Computed values

1. tungsten dioxide [P6_3/mmc]: HSE06 calculated E_g 1.57 eV